According to HSE06+rVV10 on r2SCAN+rVV10 geometries, single V atom on freestanding pristine monolayer MoSe2 in the 1H phase (remark: not checked against measurements; the top is a crossing of two electronic states; assumes that the spin changes freely) has a through-sheet diffusion barrier from the deepest site of 1.64 eV.
According to r2SCAN+rVV10, one Mn atom on free-standing pristine monolayer 1T-PtSe2 (remark: not checked against measurements; may not be converged; assumes that the spin changes freely) has a through-sheet diffusion barrier from the deepest site of 1.56 eV.
According to r2SCAN+rVV10, Cu single atom + V_S(top) + V_S(bottom), nearest pair, in free-standing 1T-TiS2 monolayer (remark: not checked against measurements; the empty opening is metastable; assumes that the spin changes freely) has a through-sheet diffusion barrier from the deepest site of 1.06 eV.
According to HSE06+rVV10 on r2SCAN+rVV10 geometries, single Ir atom on Se-deficient freestanding monolayer InSe, one Se atom removed from the top surface (remark: not checked against measurements) has a through-sheet diffusion barrier from the deepest site of 3.50 eV.
At the HSE06+rVV10 on r2SCAN+rVV10 geometries level, single Ga atom on freestanding monolayer 1H-MoS2 with one Mo and three adjacent S atoms removed from the upper face (remark: not checked against measurements; leaving the opening costs more) shows a through-sheet diffusion barrier from the deepest site of 0.78 eV.
According to r2SCAN+rVV10, lone hafnium atom on a free-standing one-layer 1T-PtS2 membrane with one missing S atom in the top face (remark: not checked against measurements; assumes that the spin changes freely; a lower state that displaces an atom of the sheet isn't counted; a site away from the opening is lower) has a through-sheet diffusion barrier from the deepest site of 3.63 eV.
At the rev-vdW-DF2 on r2SCAN+rVV10 geometries level, one Cr atom on free-standing monolayer graphene with a V2 defect singly H-terminated at all 4 rim sites (remark: not checked against measurements; assumes that the spin changes freely; a lower state that displaces an atom of the sheet isn't counted) shows a through-sheet diffusion barrier from the deepest site of 0.77 eV.
At the r2SCAN+rVV10 level, one Ti atom on free-standing pristine monolayer GaSe (remark: not checked against measurements; the highest hop lies on one face, not in the crossing; a lower state that displaces an atom of the sheet isn't counted) shows a through-sheet diffusion barrier from the deepest site of 1.34 eV.
At the rev-vdW-DF2 on r2SCAN+rVV10 geometries level, W adatom on free-standing 1L 1H-MoTe2 with one V_Mo point defect (remark: not checked against measurements; leaving the opening costs more) shows a through-sheet diffusion barrier from the deepest site of 7.80 eV.
According to HSE06+rVV10 on r2SCAN+rVV10 geometries, isolated Cu atom on a suspended pristine InSe monolayer (remark: not checked against measurements; may not be converged) has a through-sheet diffusion barrier from the deepest site of 0.62 eV.
According to HSE06+rVV10 on r2SCAN+rVV10 geometries, one Mg atom on free-standing monolayer 1T-SnS2 with one S vacancy in the upper face (remark: not checked against measurements; a lower state that displaces an atom of the sheet isn't counted) has a through-sheet diffusion barrier from the deepest site of 2.30 eV.
According to r2SCAN+rVV10, Mn adatom on free-standing 1L 1H-WSe2 with one V_W point defect (remark: not checked against measurements; leaving the opening costs more) has a through-sheet diffusion barrier from the deepest site of 0.15 eV.
At the r2SCAN+rVV10 level, one Co atom on free-standing pristine monolayer GaS (remark: not checked against measurements) shows a through-sheet diffusion barrier from the deepest site of 1.94 eV.
According to r2SCAN+rVV10, single Ta atom on freestanding pristine monolayer MoSe2 in the 1H phase (remark: not checked against measurements; the top is a crossing of two electronic states; the highest hop lies on one face, not in the crossing; a lower state that displaces an atom of the sheet isn't counted) has a through-sheet diffusion barrier from the deepest site of 2.12 eV.
At the HSE06+rVV10 on r2SCAN+rVV10 geometries level, one Mg atom on free-standing nanoporous graphene with a F-terminated one-ring pore (6 C atoms removed, 6 rim atoms each bonded to one F) (remark: not checked against measurements; a lower state that displaces an atom of the sheet isn't counted) shows a through-sheet diffusion barrier from the deepest site of 1.16 eV.
According to r2SCAN+rVV10, single-atom Sn on a free-standing graphene monolayer with a C divacancy (remark: not checked against measurements; the highest hop lies on one face, not in the crossing; leaving the opening costs more) has a through-sheet diffusion barrier from the deepest site of 2.18 eV.
According to RPBE on r2SCAN+rVV10 geometries, Al single atom on free-standing 1L 1H-MoS2 with an opposite-face S divacancy at minimum separation, at 2% biaxial tensile strain (remark: not checked against measurements) has a through-sheet diffusion barrier from the deepest site of 1.91 eV.
According to r2SCAN+rVV10, one Zr atom on free-standing monolayer h-BN with a single B vacancy whose 3 rim atoms are replaced by O (remark: not checked against measurements; the highest hop lies on one face, not in the crossing; assumes that the spin changes freely) has a through-sheet diffusion barrier from the deepest site of 1.69 eV.
At the RPBE on r2SCAN+rVV10 geometries level, one Hf atom on free-standing pristine monolayer GaSe (remark: not checked against measurements; the highest hop lies on one face, not in the crossing; assumes that the spin changes freely; a lower state that displaces an atom of the sheet isn't counted) shows a through-sheet diffusion barrier from the deepest site of 2.88 eV.
At the r2SCAN+rVV10 level, one Ti atom on free-standing pristine monolayer 1T-PtS2 (remark: not checked against measurements; may not be converged) shows a through-sheet diffusion barrier from the deepest site of 2.38 eV.
According to rev-vdW-DF2 on r2SCAN+rVV10 geometries, Sn adatom on free-standing 1L 1H-MoS2 with one V_Mo point defect (remark: not checked against measurements; leaving the opening costs more) has a through-sheet diffusion barrier from the deepest site of 1.60 eV.
At the HSE06+rVV10 on r2SCAN+rVV10 geometries level, one In atom on free-standing graphene with a divacancy (remark: not checked against measurements; leaving the opening costs more) shows a through-sheet diffusion barrier from the deepest site of 1.27 eV.
According to rev-vdW-DF2 on r2SCAN+rVV10 geometries, single Pt atom on S-deficient freestanding monolayer GaS, one S atom removed from the top surface (remark: not checked against measurements; the path crosses beside the opening) has a through-sheet diffusion barrier from the deepest site of 3.94 eV.
According to rev-vdW-DF2 on r2SCAN+rVV10 geometries, lone palladium atom on a free-standing one-layer 1T-SnS2 membrane with one missing S atom in the top face (remark: not checked against measurements) has a through-sheet diffusion barrier from the deepest site of 1.56 eV.
At the RPBE on r2SCAN+rVV10 geometries level, one Hf atom on suspended single-layer h-BN with a 21.8° tilt GB made of 5-7 rings, B-B bonded (remark: not checked against measurements; an electronic state is unsure) shows a through-sheet diffusion barrier from the deepest site of 2.54 eV.
At the r2SCAN+rVV10 level, Mo adatom on free-standing 1L 1H-MoTe2 with one top-face Te atom exchanged for O (remark: not checked against measurements) shows a through-sheet diffusion barrier from the deepest site of 3.75 eV.
According to rev-vdW-DF2, one Y atom on free-standing monolayer 1H-TaS2 with one Ta vacancy (remark: not checked against measurements; leaving the opening costs more) has a through-sheet diffusion barrier from the deepest site of 1.84 eV.
According to RPBE on r2SCAN+rVV10 geometries, one Hf atom on defect-free freestanding single-layer 1T-TiS2 (remark: not checked against measurements; a lower state that displaces an atom of the sheet isn't counted) has a through-sheet diffusion barrier from the deepest site of 1.48 eV.
At the r2SCAN+rVV10 on rev-vdW-DF2 geometries level, Zn adatom on free-standing 1L 1H-TaS2 with one V_Ta point defect (remark: not checked against measurements; leaving the opening costs more; noisy, as this method makes the sheet falsely magnetic) shows a through-sheet diffusion barrier from the deepest site of 0.89 eV.
At the HSE06+rVV10 on r2SCAN+rVV10 geometries level, one Mo atom on free-standing monolayer 1T-PtS2 with two S vacancies, one in each face and as close as they can be (remark: not checked against measurements; the empty opening is metastable; assumes that the spin changes freely; leaving the opening costs more; a lower state that displaces an atom of the sheet isn't counted) shows a through-sheet diffusion barrier from the deepest site of 1.48 eV.
At the r2SCAN+rVV10 level, one Ir atom on defect-free freestanding single-layer 1T-PtS2 (remark: not checked against measurements) shows a through-sheet diffusion barrier from the deepest site of 3.23 eV.
At the HSE06+rVV10 on r2SCAN+rVV10 geometries level, single Re atom on freestanding pristine monolayer WS2 in the 1H phase (remark: not checked against measurements; assumes that the spin changes freely; a lower state that displaces an atom of the sheet isn't counted) shows a through-sheet diffusion barrier from the deepest site of 2.07 eV.